Calculated properties

Rb2KNb3O9 in P3m1 / LDA (remark: doubtful: it includes the strain energy of another functional's geometry) / KNbO3–RbNbO3 mixing energy (R3m endmembers as reference) 1.476 meV atom⁻¹